First-principles data

With rev-vdW-DF2//r2SCAN+rVV10, we obtain for borazine adsorbed on hydroxylated α-Al2O3(0001), with 15.3 bridging OH per nm² (undissociated, 0.73 molecules/nm²) (remark: not checked against measurements) an energy of adsorption, negative when adsorption is favorable of -0.52 eV.
With HSE06 on r2SCAN+rVV10 geometries, we obtain for a 5-layer stack of BN in Ab Ba Ac Ba Ab stacking (stacking sequence read from the bottom up, capital letters denote anions) (remark: not checked against measurements) a vacuum-aligned CBM at M (top-side vacuum reference) of -0.983 eV, a layer-resolved CBM weight (layer 1, numbered bottom to top) of 6 %, a layer-resolved CBM weight (layer 2, numbered bottom to top) of 21 %, a layer-resolved CBM weight (layer 3, numbered bottom to top) of 44 %, a layer-resolved CBM weight (layer 4, numbered bottom to top) of 21 % and a layer-resolved CBM weight (layer 5, numbered bottom to top) of 6 %.
With r2SCAN+rVV10, we obtain for one Kr atom in a-SiCN:H with 39 at.% H (modeled as Si36N22C28H54) (solute at rest in its lowest-energy site in one amorphous cell, centred 2.37 Å from the nearest atom of the solute-free host, minimum solute–host separation r(Kr–H) = 2.42 Å) (remark: the glass is a bond-switching model) a Kr Bader charge of 0.00 e, a Δr_max of the host atoms of 0.17 angstrom and a strain energy of the glass network of 0.04 eV.
Calculations on Cl atom adsorbed on the Al/Co-terminated (110) surface of CoAl with rev-vdW-DF2 yield an adsorption zero-point energy difference, adsorbed minus free state of 0.03 eV, a net charge of the adsorbed species by Bader analysis of -0.66 e, a ΔΦ_ads at an area of 0.91 nm² per adsorbate of -0.04 eV and a highest harmonic wavenumber of the adsorbate of 229 cm-1.
With RPBE on r2SCAN+rVV10 geometries, we obtain for a short-circuited Al(111)/wurtzite Al0.67Sc0.33N(0001)/Al(111) capacitor (8 cation planes thick, ordered alloy with zigzag chains of the rarer cation, fcc Al strained to fit the film, abrupt single-domain model, with 1/3 N removed for each outermost cation at its top interface) (remark: not checked against measurements; an electrode reconstructed; such voltages were far off in lab checks, mostly with the wrong sign) a V_bi at D = 0 (top electron barrier minus bottom) of -0.32 V.
With HSE06 on r2SCAN+rVV10 geometries, we obtain for a slab model of the tetragonal ZrO2 (110) surface (P42/nmc, free-standing, 6 cation layers) (3 adsorbed H2O per face per 26 Å² surface unit cell, indices based on a 3.6 × 3.6 × 5.2 Å unit cell) (remark: not checked against measurements; some molecules are loosely bound and turn easily; sensitive to the arrangement of H; the k-mesh can miss a band edge) an E_vac − E_CBM(bulk) averaged over both faces of 1.22 eV.
Calculations on an In atom (with a share of the trapped electrons; neighbours O at 2.06, 2.24 and 2.25 Å; nearest metal In at 2.89 Å; 4.09 Å from the defect) at interstitial H (charge -1; as a hydroxyl; nearest metals Zn at 2.3 Å, Zn at 2.5 Å, In at 2.5 Å, In at 2.8 Å and Ga at 3.0 Å) in amorphous indium gallium zinc oxide with an atomic ratio of In:Ga:Zn = 3:1:1 with DFT (r2SCAN) (remark: such values missed their lab check, which had only other elements; a learned potential made the glass; metals trap two of the electrons, and in HSE06 such forms are almost never as stable as charge +1; includes a lasting rearrangement of the glass) yield a ¹¹⁵In quadrupole coupling C_Q (eQV_zz/h) of -448 MHz and a quadrupolar asymmetry parameter η_Q of 0.46.
With transition-state theory with Eckart tunneling on PBE0-D3(BJ)//ωB97X-D3(BJ), we obtain for the silylation channel of the gas-phase CrO2Cl2 + SiH4 reaction leading to CrO2(SiH3)Cl + HCl (remark: not checked against measurements; a lower saddle may exist) a log10 of the high-pressure-limit rate constant (cm³ molecule⁻¹ s⁻¹) at 100 °C of -33.5, a log10 of the high-pressure-limit rate constant (cm³ molecule⁻¹ s⁻¹) at 200 °C of -29.1, a log10 of the high-pressure-limit rate constant (cm³ molecule⁻¹ s⁻¹) at 300 °C of -26.3 and a log10 of the high-pressure-limit rate constant (cm³ molecule⁻¹ s⁻¹) at 400 °C of -24.2.